Crystal, Symmetry, System, Method, Remark, Defect relaxation volume in charge state +1 at EF = E_VBM [Å³], "ΔV_rel (q = +1, EF = EC) [Å³]", "Linear strain dependence of the formation energy under in-plane biaxial tension on (001), defect charge +1, Fermi level pinned at the valence band edge [meV/%]", "Slope of defect formation energy vs. tensile strain, uniaxial stress along [100], charge +1, Fermi level at the valence band edge [meV/%]"
monoclinic ZrO2, P21/c, "Si on Zr's site next to interstitial H, in its lowest form at each charge", DFT (r2SCAN), not checked against measurements, 5.1, 5.2, 101, 62